Computed values

## As4Fe (space group #12), CB electrons
r²SCAN with spin–orbit coupling results
remark: The undoped crystal's own electrons and holes change the coefficient by 10 μV/K or more up to 10¹⁸ per cm³ at 300 K, up to 10¹⁹ at 600 K and up to 10²⁰ at 900 K, and the second set's often at heavier doping and lower temperature too. Those values, of which some even have their sign reversed, hang on the gap, and on giving electrons and holes the same relaxation time. r2SCAN usually makes a gap too narrow. HSE06 gives these bands a gap of 0.66 eV
Seebeck coefficient S at T = 300 K and doping concentration 1e+18 cm⁻³: -332 μV/K
Seebeck coefficient S at T = 300 K and doping concentration 1e+19 cm⁻³: -193 μV/K
Seebeck coefficient S at T = 300 K and doping concentration 1e+20 cm⁻³: -106 μV/K
Seebeck coefficient S at T = 300 K and doping concentration 1e+21 cm⁻³: -82 μV/K